Relaxed structures from a DFT study of PF2O adsorbed on Rh(100)

They can include metastable forms and reference structures, such as a clean host or a free molecule. Learned potentials proposed many of the starting structures, and made any amorphous part.

A slab (F2OPRh80), relaxed in rev-vdW-DF2 with the first 48 atoms held:
84
Lattice="10.7803 0 0 0 10.7803 0 0 0 25" pbc="T T F"
Rh 0 0 6
Rh 2.695 0 6
Rh 5.39 0 6
Rh 8.085 0 6
Rh 0 2.695 6
Rh 2.695 2.695 6
Rh 5.39 2.695 6
Rh 8.085 2.695 6
Rh 0 5.39 6
Rh 2.695 5.39 6
Rh 5.39 5.39 6
Rh 8.085 5.39 6
Rh 0 8.085 6
Rh 2.695 8.085 6
Rh 5.39 8.085 6
Rh 8.085 8.085 6
Rh 1.347 1.347 7.906
Rh 4.043 1.347 7.906
Rh 6.738 1.347 7.906
Rh 9.433 1.347 7.906
Rh 1.347 4.043 7.906
Rh 4.043 4.043 7.906
Rh 6.738 4.043 7.906
Rh 9.433 4.043 7.906
Rh 1.347 6.738 7.906
Rh 4.043 6.738 7.906
Rh 6.738 6.738 7.906
Rh 9.433 6.738 7.906
Rh 1.347 9.433 7.906
Rh 4.043 9.433 7.906
Rh 6.738 9.433 7.906
Rh 9.433 9.433 7.906
Rh 0 0 9.811
Rh 2.695 0 9.811
Rh 5.39 0 9.811
Rh 8.085 0 9.811
Rh 0 2.695 9.811
Rh 2.695 2.695 9.811
Rh 5.39 2.695 9.811
Rh 8.085 2.695 9.811
Rh 0 5.39 9.811
Rh 2.695 5.39 9.811
Rh 5.39 5.39 9.811
Rh 8.085 5.39 9.811
Rh 0 8.085 9.811
Rh 2.695 8.085 9.811
Rh 5.39 8.085 9.811
Rh 8.085 8.085 9.811
Rh 4.047 1.346 11.726
Rh 9.432 1.341 11.733
Rh 1.338 1.356 11.738
Rh 1.347 4.035 11.736
Rh 4.042 4.045 11.73
Rh 6.743 4.042 11.734
Rh 1.337 6.725 11.743
Rh 4.032 6.737 11.732
Rh 6.731 6.743 11.718
Rh 9.427 6.742 11.727
Rh 1.348 9.425 11.728
Rh 4.041 9.431 11.726
Rh 6.735 9.44 11.725
Rh 9.433 9.429 11.728
Rh 6.757 1.366 11.753
Rh 9.432 4.039 11.751
Rh 5.383 5.396 13.55
Rh 8.053 5.417 13.546
Rh 8.077 8.094 13.549
Rh 0.006 10.756 13.545
Rh 0.069 2.626 13.611
Rh 2.72 2.689 13.551
Rh 5.38 2.697 13.556
Rh 8.041 2.692 13.633
Rh 2.701 5.391 13.559
Rh 10.774 5.417 13.647
Rh 2.696 8.086 13.556
Rh 5.388 8.085 13.552
Rh 10.779 8.088 13.558
Rh 2.699 10.776 13.554
Rh 5.388 10.778 13.555
Rh 8.082 10.764 13.553
O 9.437 2.99 15.287
P 9.989 4.457 15.482
F 8.921 5.156 16.433
F 0.308 4.259 16.609

A slab (F2OPRh80), relaxed in rev-vdW-DF2 with the first 48 atoms held:
84
Lattice="10.7803 0 0 0 10.7803 0 0 0 25" pbc="T T F"
Rh 0 0 6
Rh 2.695 0 6
Rh 5.39 0 6
Rh 8.085 0 6
Rh 0 2.695 6
Rh 2.695 2.695 6
Rh 5.39 2.695 6
Rh 8.085 2.695 6
Rh 0 5.39 6
Rh 2.695 5.39 6
Rh 5.39 5.39 6
Rh 8.085 5.39 6
Rh 0 8.085 6
Rh 2.695 8.085 6
Rh 5.39 8.085 6
Rh 8.085 8.085 6
Rh 1.347 1.347 7.906
Rh 4.043 1.347 7.906
Rh 6.738 1.347 7.906
Rh 9.433 1.347 7.906
Rh 1.347 4.043 7.906
Rh 4.043 4.043 7.906
Rh 6.738 4.043 7.906
Rh 9.433 4.043 7.906
Rh 1.347 6.738 7.906
Rh 4.043 6.738 7.906
Rh 6.738 6.738 7.906
Rh 9.433 6.738 7.906
Rh 1.347 9.433 7.906
Rh 4.043 9.433 7.906
Rh 6.738 9.433 7.906
Rh 9.433 9.433 7.906
Rh 0 0 9.811
Rh 2.695 0 9.811
Rh 5.39 0 9.811
Rh 8.085 0 9.811
Rh 0 2.695 9.811
Rh 2.695 2.695 9.811
Rh 5.39 2.695 9.811
Rh 8.085 2.695 9.811
Rh 0 5.39 9.811
Rh 2.695 5.39 9.811
Rh 5.39 5.39 9.811
Rh 8.085 5.39 9.811
Rh 0 8.085 9.811
Rh 2.695 8.085 9.811
Rh 5.39 8.085 9.811
Rh 8.085 8.085 9.811
Rh 1.349 1.348 11.728
Rh 4.047 1.348 11.747
Rh 6.727 1.335 11.748
Rh 9.435 1.346 11.731
Rh 1.349 4.04 11.733
Rh 4.041 4.04 11.732
Rh 6.741 4.039 11.726
Rh 9.436 4.043 11.727
Rh 1.349 6.74 11.732
Rh 4.041 6.74 11.732
Rh 6.741 6.741 11.726
Rh 9.436 6.737 11.727
Rh 1.349 9.432 11.728
Rh 4.047 9.432 11.747
Rh 6.728 9.444 11.747
Rh 9.435 9.434 11.732
Rh 0.005 0 13.553
Rh 2.657 0 13.648
Rh 5.45 0 13.648
Rh 8.107 0 13.554
Rh 2.69 2.701 13.555
Rh 5.399 2.716 13.552
Rh 8.092 2.699 13.553
Rh 10.777 2.698 13.555
Rh 0.002 5.39 13.555
Rh 2.696 5.391 13.553
Rh 5.392 5.39 13.551
Rh 8.085 5.39 13.553
Rh 2.69 8.079 13.555
Rh 5.399 8.063 13.552
Rh 8.092 8.081 13.553
Rh 10.777 8.083 13.555
P 3.489 10.772 15.69
O 5.028 10.766 15.719
F 3.034 1.179 16.638
F 3.027 9.588 16.638

A slab (F2OPRh80), relaxed in rev-vdW-DF2 with the first 48 atoms held:
84
Lattice="10.7803 0 0 0 10.7803 0 0 0 25" pbc="T T F"
Rh 0 0 6
Rh 2.695 0 6
Rh 5.39 0 6
Rh 8.085 0 6
Rh 0 2.695 6
Rh 2.695 2.695 6
Rh 5.39 2.695 6
Rh 8.085 2.695 6
Rh 0 5.39 6
Rh 2.695 5.39 6
Rh 5.39 5.39 6
Rh 8.085 5.39 6
Rh 0 8.085 6
Rh 2.695 8.085 6
Rh 5.39 8.085 6
Rh 8.085 8.085 6
Rh 1.347 1.347 7.906
Rh 4.043 1.347 7.906
Rh 6.738 1.347 7.906
Rh 9.433 1.347 7.906
Rh 1.347 4.043 7.906
Rh 4.043 4.043 7.906
Rh 6.738 4.043 7.906
Rh 9.433 4.043 7.906
Rh 1.347 6.738 7.906
Rh 4.043 6.738 7.906
Rh 6.738 6.738 7.906
Rh 9.433 6.738 7.906
Rh 1.347 9.433 7.906
Rh 4.043 9.433 7.906
Rh 6.738 9.433 7.906
Rh 9.433 9.433 7.906
Rh 0 0 9.811
Rh 2.695 0 9.811
Rh 5.39 0 9.811
Rh 8.085 0 9.811
Rh 0 2.695 9.811
Rh 2.695 2.695 9.811
Rh 5.39 2.695 9.811
Rh 8.085 2.695 9.811
Rh 0 5.39 9.811
Rh 2.695 5.39 9.811
Rh 5.39 5.39 9.811
Rh 8.085 5.39 9.811
Rh 0 8.085 9.811
Rh 2.695 8.085 9.811
Rh 5.39 8.085 9.811
Rh 8.085 8.085 9.811
Rh 1.349 1.347 11.729
Rh 4.042 1.337 11.732
Rh 6.736 1.346 11.726
Rh 9.431 1.352 11.726
Rh 1.347 4.048 11.734
Rh 4.048 4.036 11.718
Rh 6.745 4.04 11.725
Rh 4.048 6.732 11.727
Rh 6.734 6.738 11.728
Rh 9.426 6.737 11.733
Rh 1.34 9.432 11.736
Rh 4.03 9.422 11.743
Rh 6.729 9.433 11.728
Rh 9.441 9.424 11.737
Rh 9.451 4.062 11.753
Rh 1.344 6.737 11.751
Rh 2.701 2.687 13.55
Rh 2.723 5.356 13.546
Rh 5.399 5.381 13.548
Rh 8.061 8.092 13.545
Rh 2.696 0.005 13.559
Rh 5.392 0.001 13.556
Rh 8.081 0.005 13.554
Rh 10.774 0.026 13.551
Rh 0.002 2.684 13.556
Rh 5.39 2.693 13.552
Rh 8.083 2.692 13.555
Rh 10.777 5.346 13.632
Rh 8.068 5.387 13.553
Rh 2.723 8.079 13.647
Rh 5.393 8.084 13.558
Rh 10.709 8.154 13.61
O 0.298 6.743 15.288
P 1.765 7.297 15.483
F 2.466 6.228 16.431
F 1.566 8.398 16.608

A slab (F2OPRh80), relaxed in rev-vdW-DF2 with the first 48 atoms held:
84
Lattice="10.7803 0 0 0 10.7803 0 0 0 25" pbc="T T F"
Rh 0 0 6
Rh 2.695 0 6
Rh 5.39 0 6
Rh 8.085 0 6
Rh 0 2.695 6
Rh 2.695 2.695 6
Rh 5.39 2.695 6
Rh 8.085 2.695 6
Rh 0 5.39 6
Rh 2.695 5.39 6
Rh 5.39 5.39 6
Rh 8.085 5.39 6
Rh 0 8.085 6
Rh 2.695 8.085 6
Rh 5.39 8.085 6
Rh 8.085 8.085 6
Rh 1.347 1.347 7.906
Rh 4.043 1.347 7.906
Rh 6.738 1.347 7.906
Rh 9.433 1.347 7.906
Rh 1.347 4.043 7.906
Rh 4.043 4.043 7.906
Rh 6.738 4.043 7.906
Rh 9.433 4.043 7.906
Rh 1.347 6.738 7.906
Rh 4.043 6.738 7.906
Rh 6.738 6.738 7.906
Rh 9.433 6.738 7.906
Rh 1.347 9.433 7.906
Rh 4.043 9.433 7.906
Rh 6.738 9.433 7.906
Rh 9.433 9.433 7.906
Rh 0 0 9.811
Rh 2.695 0 9.811
Rh 5.39 0 9.811
Rh 8.085 0 9.811
Rh 0 2.695 9.811
Rh 2.695 2.695 9.811
Rh 5.39 2.695 9.811
Rh 8.085 2.695 9.811
Rh 0 5.39 9.811
Rh 2.695 5.39 9.811
Rh 5.39 5.39 9.811
Rh 8.085 5.39 9.811
Rh 0 8.085 9.811
Rh 2.695 8.085 9.811
Rh 5.39 8.085 9.811
Rh 8.085 8.085 9.811
Rh 1.345 1.349 11.732
Rh 6.733 1.347 11.747
Rh 9.431 1.347 11.729
Rh 4.053 1.36 11.747
Rh 1.345 4.041 11.732
Rh 4.053 4.03 11.747
Rh 6.733 4.043 11.747
Rh 9.431 4.043 11.728
Rh 1.344 6.738 11.727
Rh 4.04 6.734 11.726
Rh 6.739 6.735 11.732
Rh 9.432 6.735 11.732
Rh 1.344 9.433 11.727
Rh 4.04 9.436 11.726
Rh 6.739 9.435 11.732
Rh 9.432 9.436 11.732
Rh 2.673 2.695 13.555
Rh 5.331 2.695 13.648
Rh 8.124 2.695 13.649
Rh 10.775 2.695 13.554
Rh 0.003 5.393 13.555
Rh 2.689 5.394 13.553
Rh 5.381 5.411 13.552
Rh 8.091 5.397 13.555
Rh 2.696 8.085 13.553
Rh 5.389 8.085 13.551
Rh 8.084 8.085 13.553
Rh 10.779 8.085 13.555
Rh 0.003 10.778 13.555
Rh 2.688 10.776 13.553
Rh 5.381 10.759 13.552
Rh 8.09 10.774 13.555
O 5.752 2.696 15.719
P 7.292 2.699 15.691
F 7.751 1.518 16.642
F 7.745 3.889 16.636
